DFT results

monoclinic Sr7Re4O19 (C2/m) was studied in r²SCAN, where its Pugh's ratio B/G equals 1.94, its longitudinal sound velocity equals 5.28 km s⁻¹, its transverse speed of sound equals 2.92 km s⁻¹, its average speed of sound equals 3.25 km s⁻¹, its Debye characteristic temperature equals 411 K and its minimum phonon thermal conductivity equals 1.1 W/(m K).

tetragonal BaAu2GaAl (P4/nmm) was studied in r²SCAN, where its mean Bader charge on barium atoms equals 1.30 e, its mean Bader charge on gold atoms equals -1.54 e, its mean Bader charge on gallium atoms equals 0.25 e and its mean Bader charge on aluminum atoms equals 1.53 e.